Rb2Mn2C12O12·2H2O (P21/c, #14) by r²SCAN+rVV10 shifted to the HSE06 gap => n(0) 1.75, high-frequency dielectric constant 3.08, optical constant n at 589 nm 1.79, long-wavelength Δn 0.065, Δn(589 nm) 0.073, Abbe number 26
C6H8CuN6O8 (P21/c, #14) by r²SCAN+rVV10 => n(N 2p) per atom summed over filled states 3.4, nitrogen 2p band centre (filled states only, valence band top at zero) -6.22 eV, n(H 1s) per atom summed over filled states 0.5, hydrogen 1s band centre (filled states only, valence band top at zero) -8.10 eV
VCoO4 (C2/m, #12) by r²SCAN+U shifted to the HSE06 gap => n(0) 2.51, high-frequency dielectric constant 6.30, optical constant n at 589 nm 2.68, long-wavelength Δn 0.181, Δn(589 nm) 0.219, Abbe number 12
V4Zn4Cs2O15 (C2/c, #15) by DFT (r2SCAN) => E_hull 0.0 meV atom⁻¹, cohesive energy Ec 5.03 eV atom⁻¹, density 3.73 g/cm³
CdAg6Te4 (I-42m, #121) by r²SCAN+rVV10 => density of states at the Fermi level 0.007 per eV per atom
La2Rh4GeSb3 (P-4m2) by DFT (r2SCAN) => volume per atom 21.0 Å³/atom
AgCuPdMg3Y3 (P-6, #174) by DFT (r2SCAN) => bulk modulus 66 GPa
CuKI2Br6 (P-1, #2) by r²SCAN+rVV10 => electron effective mass me* at 2° to [11−1] 0.69 m_e, electron effective mass me* at 20° to [1−10] 1.4 m_e, conduction-band effective mass 27° off the bc-plane normal 25 m_e